First-principles data

Compound, Case, Method, Result
gaseous IrOCl3⁺, "doublet, cation of: trichlorooxoiridium", ωB97X-D3(BJ), zero-point energy 0.189 eV; lowest harmonic wavenumber 52 cm-1; highest harmonic wavenumber 1033 cm-1
gaseous Li(OAc)⁺, "doublet, cation of: (acetato)lithium", ωB97X-D3(BJ), zero-point energy 1.344 eV; highest harmonic wavenumber 3196 cm-1